Calculated properties

At the PBEsol level, the rearranged defect that started as H on the Al site in CuAl in No. 12 (initially on the 4i Al site, nearest neighbor Cu at 2.50 Å, β = 125°) (remark: not checked against measurements; a host atom left its site as it relaxed) shows a relative formation energy of H (most stable site = 0) under extreme Cu-rich conditions, at which a native defect forms at no energy cost of 0.85 eV, a relative formation energy of H (most stable site = 0) under extreme Al-rich conditions, at which a native defect forms at no energy cost of 1.47 eV and an E_f − E_f,min for H sites at mid-range chemical potentials of 1.08 eV.

According to RPBE on rescaled r2SCAN geometries, one O atom captured by the Zr monovacancy in ZrN in No. 225 (O coordination: 3 Zr + 4 N, incl. E_f(V_Zr) vs. elemental Zr, O source: H2O, H2 released) (remark: not checked against measurements; a site further from the vacancy may bind it more) has a dissolution energy neglecting zero-point vibrations of 4.38 eV and an energy of solution corrected for zero-point vibrations using r2SCAN frequencies of 4.19 eV.